First-principles data

| formula | system | method | remark | log10 of the rate constant of the forward reaction in s⁻¹ at 200 °C | log10 of the rate constant of the forward reaction in s⁻¹ at 300 °C | log10 of the rate constant of the forward reaction in s⁻¹ at 400 °C |
|---|---|---|---|---|---|---|
| dissociation of adsorbed Ru(CH3C(O)CHC(CH2)O)(acac) into Ru(acac)* and CH3C(O)CHC(CH2)O* on Ru(10-11) | acac: acetylacetonate | harmonic transition-state theory on optB88-vdW//rev-vdW-DF2 | the same calculation in rev-vdW-DF2 missed its lab check on barriers | 0.3 | 3.0 | 4.9 |